Simulation summary

rev-vdW-DF2 gives an ordered monolayer of the thiol C10H5F17S (R-SH → RS* + ½ H2, R = 1H,1H,2H,2H-perfluorodecyl) on clean Pt(111) (2.5 molecules/nm², 1 per cell) (remark: this kind of calculation missed its lab check) a monolayer thickness (top atom of the uncoated surface to top atom of the molecules, excluding H) of 10.8 Å.
ωB97X-D3(BJ) predicts that the gas-phase silylation Ir(EtCp)(CO)2 + SiH4 → Ir(SiH3)(CO)2 + EtCpH (EtCpH: 1-ethylcyclopentadiene) has a TS entropy at 298 K and 1 bar relative to separated reactants (singlet pathway, step 2 of 2) of -150.0 J/(mol K) and a change in zero-point energy from the free reactants to the transition state of step 2 of 2 on the singlet surface of -0.5 kJ mol⁻¹.
rev-vdW-DF2 gives the reaction ZrBr4(g) + 2 Si2H6(g) → ZrSi2(s) + 2 SiBr2(g) + 6 H2(g), per ZrBr4 consumed (remark: this method missed its lab check, putting depositions too far uphill) a ZPE-uncorrected reaction energy (electronic energies only) of 2.44 eV, a reaction free energy ΔG(T = 200 °C, pi = 1 bar for each gas) of -0.51 eV, a reaction free energy ΔG(T = 300 °C, pi = 1 bar for each gas) of -1.06 eV and a reaction free energy ΔG(T = 400 °C, pi = 1 bar for each gas) of -1.62 eV.
RPBE//r2SCAN+rVV10 predicts that the reaction NMe2* → NMe* + CH3* (ligand's decomposition on a metal; following HNMe2 → NMe2* + H) on clean Cu(111) (0.88 nm² supercell) (remark: not checked against measurements) has a reaction energy, E(products) − E(reactants) of 0.50 eV and a ΔEr to the product at the lowest-energy site found of 0.51 eV.
ωB97M-V//r2SCAN+rVV10 gives the reaction O-H* + O-TaCl4* → (O)2TaCl3* + HCl (later ligand exchange; following O-H* + TaCl5 → O-TaCl4* + HCl; the grafted Ta is bonded to one O of the surface; one surface proton has also moved) on amorphous Ta2O5 with 4.7 OH per nm² (1.27 nm² cell) (remark: r2SCAN+rVV10 missed its lab check on barriers; may be largely strain; one patch of a glass that a learned potential made) an activation barrier of 0.81 eV and a reverse reaction barrier relative to the adsorbed product state of 0.36 eV.
PBE0-D3(BJ)/SMD//B3LYP-D4 gives the aqueous Si–Ge oxidation reaction between H2O2 and the SiH2(GeH3)–GeH3 molecular cluster model of SiGe (1 additional explicit water molecule(s), etchant 1 mol/L, single-step oxidation) (remark: this method missed its lab check; the change with temperature is unreliable; ωB97M-V's barriers for Ge and SiGe are far above those from measured etch rates) a log10(k_Eyring/s⁻¹) per bond at 80 °C with 1 mol/L etchant of -9.5.
rev-vdW-DF2 with HSE06 band edges gives a Fe dopant on a C site (Fe_C) in silicon carbodiimide nitride (space group No. 41) (μi = μi(pure element) for every species) (remark: not converged with the cell's size; not checked against measurements) a defect formation energy E^f for a mid-gap Fermi level of 4.00 eV and a thermodynamically stable charge state at EF = E_VBM + Eg/2 of 0.00 e.
r2SCAN+rVV10//rev-vdW-DF2 predicts that the reaction CH* → C* + H* on Si-terminated tetragonal WSi2(112) precovered with 12.1 O per nm² (1.24 nm² cell) (remark: the same calculation in rev-vdW-DF2 missed its lab check on clean surfaces' barriers; the surface itself rearranges; the layer rearranges into a higher form than its reference, and a lower one may exist; may include a further rebuilding of the surface) has a reaction barrier measured from the adsorbed reactant of 0.86 eV, a reverse barrier height, Eb,rev, from products at infinite separation on the surface of 0.39 eV and a coverage-induced shift of the transition-state energy from its clean-surface value, both relative to the gas phase of -0.33 eV.
r2SCAN+rVV10 gives the etch step (*O)3Si(OH) + H2O(g) + H2O(g) → (*O)2Si(OH)2 + *OH + H2O(g) (H2O breaking the Si-O back bond, with a second H2O as the proton's relay) on amorphous SiO2 terminated with free OH groups at 1.4 per nm² (surface Si with pre-reaction bonds to O of 1.62, 1.63, 1.65 and 1.66 Å, of which the 1.66 Å one breaks, lateral cell area 1.45 nm²) (remark: one patch of a glass that a learned potential made; one site of one small amorphous model; the surface is metastable, as it has a lower form) a bond length d_Si–O in the product for the bond formed in the reaction of 1.64 Å and a bond length d_O–H in the product for the bond formed in the reaction of 0.97 Å.
LAK on r2SCAN geometries predicts that an O atom (bonded to 2 In and 2 Zn; 3.45 Å from the defect) at an O vacancy with one H 3.8 Å away (charge -1; as H on metal; the missing O was bonded to 1 Ga and 2 Zn; the metals nearest to the vacant site are In at 1.6 Å, In at 1.8 Å, Zn at 1.9 Å, Zn at 3.5 Å and In at 3.6 Å) in amorphous In-Ga-Zn-O (In:Ga:Zn = 5:1:3) (remark: such values missed their lab check; a learned potential made the glass; it may ionize in a larger cell; metals trap two of the electrons, and in HSE06 such forms are almost never as stable as charge +1) has a ¹⁷O quadrupolar coupling constant C_Q of -2.42 MHz.
r2SCAN+rVV10 gives the band of the antisymmetric Ti-Cl stretch of Cl bonded to Rh and Ti (one mode per cell) at the reacting site before the step TiCl3* → TiCl2* + Cl* (earlier: TiCl4 dissociates at its bond to Cl) on bare Rh(111) (1.0 nm² cell) (remark: such values missed their lab check in r2SCAN+rVV10) a harmonic vibrational wavenumber ν̃ of 365 cm-1.
HSE06 on r2SCAN geometries gives an O atom (bonded to 2 Ga and 1 Zn; 3.43 Å from the defect) at an O vacancy holding one H (charge +1; as H on metal; the missing O was bonded to 2 In and 1 Ga; nearest metals In at 1.9 Å, In at 2.1 Å, Ga at 2.8 Å, Zn at 3.3 Å and Ga at 3.4 Å) in amorphous In-Ga-Zn-O (In:Ga:Zn = 1:3:2) (remark: such values missed their lab check; a learned potential made the glass) a ¹⁷O quadrupolar coupling constant C_Q of 5.71 MHz.
r2SCAN meta-GGA predicts that an N atom (bonded to 5 Ti at 2.05 to 2.16 Å and 1 La at 2.42 Å; bonded to the added La; 1.1 Å into the electrode from the electrode's outer plane that the polarization points towards) at La on Ti's site (0.3 Å outside the electrode's outer plane that the polarization points towards) in a stack of orthorhombic Hf0.5Zr0.5O2 between TiN(111) electrodes with 5.6 more O per nm² (remark: one small model of the interface; the oxide has a head-to-head domain wall) has a ground-state net Bader charge on the nitrogen atom of -1.82 e.
HSE06 on r2SCAN geometries gives an O atom (bonded to 2 In and 2 Zn at 1.95 to 2.18 Å) in amorphous In-Zn-O with In:Zn = 1:3 (defect-free quenched configuration #7) (remark: such values missed their lab check; a learned potential made the glass) a ¹⁷O quadrupolar coupling constant C_Q of 3.90 MHz.
HSE06 on r2SCAN geometries predicts that an O atom (bonded to 1 Ga and 2 Zn at 1.82 to 1.96 Å) in amorphous Ga-Zn-O with Ga:Zn = 1:2 (defect-free quenched configuration #4) (remark: such values missed their lab check; a learned potential made the glass) has a ¹⁷O quadrupolar coupling constant C_Q of 4.99 MHz.
PBEsol on HSE06 geometries gives a Ge–Zr defect pair (Ge_Y–Zr_Y) in bixbyite yttrium oxide (charge +1, spin 1/2, on the Y site with 6 O at a mean 2.28 Å and the Y site with 6 O at a mean 2.28 Å, about C1 symmetry, nucleus: Zr with 6 O at 2.00 to 2.21 Å, part of the defect, 3.87 Å from the atom with the most spin) (remark: this charge is never the stable one) an e²qQ/h (⁹¹Zr) of -42.4 MHz and an integrated spin magnetization in the atom's Voronoi volume of 0.007 electrons.
LAK on r2SCAN geometries predicts that the nearest metal to an H on metal at an O vacancy holding one H (charge -1; with two electrons trapped on metals) in amorphous In-Ga-O with In:Ga = 2:1 (remark: such values missed their lab check; a learned potential made the glass; most sites may ionize in a larger cell; some sites aren't minima in HSE06; some sites include a lasting rearrangement of the glass; most sites are probably less stable than at charge +1) has a mean abs(C_Q) of ⁷¹Ga for 15 sites with Ga as that atom of 15.7 MHz, a ⁷¹Ga QCC magnitude (C_Q), min. of 15 sites where the metal is Ga of 7.9 MHz, a max abs(C_Q) of ⁷¹Ga for 15 sites with Ga as that atom of 34.7 MHz, a std. dev. (1σ) of abs(C_Q) for ⁷¹Ga over 15 sites where the atom is Ga of 9.0 MHz, a mean magnitude of the ⁷¹Ga quadrupole coupling constant C_Q over the 5 sites bonded to 3 O and 1 H of 17.8 MHz and a mean magnitude of the ⁷¹Ga quadrupole coupling constant C_Q over the 8 sites bonded to 4 O and 1 H of 16.2 MHz.
PBEsol on rescaled r2SCAN geometries predicts that Ru on one Mo site paired with F displaced from the center of a second, vacant Mo site in molybdenum (space group No. 229) (3.45 Å pair in a 108-site cell, parent sites 2.73 Å apart, no host atom common to both first shells, F–Mo coordination number 5) (remark: the same calculation in r2SCAN missed its lab check on indium's pairs in Cu and Ag; may include binding to the vacancy beside F) has a binding energy Eb (positive values indicate an attractive interaction) of 0.381 eV.
r2SCAN+rVV10 predicts that the reaction Hf-O + HCl → Hf-Cl + H-O of one molecule with one Hf-O bond in Hf2Si2O5N2 in non-crystalline form (at one 2.22 Å bond picked as typical, with the attacked Hf bonded to 4 O and 2 N, and the leaving O to 1 Si and 2 Hf at angles of 93° and 135° to the bond, before the molecule comes) (remark: a learned potential made the glass) has a Bader charge on the attacked Hf atom of 2.60 e and a QTAIM charge of the leaving O atom of -1.51 e.
HSE06 on r2SCAN geometries gives an O atom (bonded to 2 In and 2 Zn at 2.02 to 2.19 Å) in amorphous In-Ga-Zn oxide (In:Ga:Zn = 1:1:4) (defect-free, quenched sample 6) (remark: such values missed their lab check; a learned potential made the glass; the sign means little, as η is near 1) a ¹⁷O quadrupolar coupling constant C_Q of 2.80 MHz.
PBEsol ΔSCF on r2SCAN+rVV10 geometries gives a Cl atom (bonded to Al; accepting an H bond from N) of intact adsorbed AlMe2Cl on β-Si3N4(0001):F,NH (6.0 and 6.0 nm⁻²) (θ = 0.67 nm⁻²) (remark: its lab check passed, but had no case like this) a binding energy Eb of the chlorine 2p3/2 level with respect to the vacuum level of the surface without adsorbates (calibrated to one measured line) of 204.05 eV.
TASK on r2SCAN+rVV10 geometries predicts that Br-substituted 2H-MoSe2 (P63/mmc, 2.08% of Se replaced, N_Br = 6.7×10²⁰ cm⁻³) (layered bulk, neutral dopants in a periodic supercell, undoped r2SCAN+rVV10 lattice parameters, without SOC) (remark: not checked against measurements; its carriers are neither clearly free nor bound) has a theoretical mean energy of the majority-spin in-gap impurity band above the valence band maximum of 1.17 eV, a theoretical lower edge of the majority-spin in-gap impurity band relative to the VBM of 0.98 eV, a theoretical majority-spin in-gap impurity band maximum above the valence band edge of 1.26 eV, a fractional occupation of the majority-spin impurity band in the band gap of 48 %, a Br character of the majority-spin in-gap impurity band of 6 % and a fraction of the majority-spin in-gap impurity band localized on the nearest neighbors of Br of 59 %.
r2SCAN meta-GGA gives HfO2:(Sr,Ta) in the polar Pca2₁ phase, on 3.12% and 6.25% of cation sites respectively (zero stress, one Hf29Ta2SrO64 SQS supercell, coherent switching path through the t-phase) (remark: not checked against measurements) an energy barrier for polarization reversal of 69.2 meV per formula unit, a reaction energy of polarization switching, E_final − E_initial, without dopant rearrangement of -5.9 meV per formula unit and a Ps = ΔP/2 along the c axis of 51.7 μC/cm².
PBEsol on HSE06 geometries gives an Ag dopant on a Ge site (Ag_Ge) in rutile germanium dioxide (space group No. 136) (charge -1, spin 1, about D2h symmetry, nucleus: Ge with 6 O at 1.82 to 1.92 Å, 3.46 Å from the atom with the most spin, mean of 4 alike) (remark: the isotropic part lacks core polarization) an a_iso(⁷³Ge) of -3.86 MHz and an anisotropic ⁷³Ge hyperfine coupling constant b (A∥ = a + 2b) of -0.21 MHz.